First-principles data

With HSE06 + a hydrogenic model with r²SCAN's band mass, we obtain for Gd at the Zn position in rhombohedral ZnInGaO<sub>4</sub> [R3m, No. 160] (remark: the host's gap may be too narrow; this method missed its lab check; 4f levels left out) a (+/0) donor level above the valence band of 3.01 eV and a donor ionization energy (+/0) of 0.03 eV.